Calculated properties

At the SevenNet-l3i5 (machine-learned potential) level, Hf2TaC3 in P-3m1 shows a lowest optical-branch frequency at the BZ center (negative for an imaginary mode) of 84.82 1/cm. According to PBEsol, a 2D slab of SbScSe2Te has a lowest optical-branch frequency at the BZ center (negative for an imaginary mode) of 51.61 1/cm. At the MACE-MPA-0+D3(BJ) (machine-learned potential) level, WMo3S8 in Pmm2 shows a lowest optical-branch frequency at the BZ center (negative for an imaginary mode) of 22.53 1/cm. According to SevenNet-l3i5 (machine-learned potential), Lu2InGaO6 in R3 has a lowest optical-branch frequency at the BZ center (negative for an imaginary mode) of 115.4 1/cm.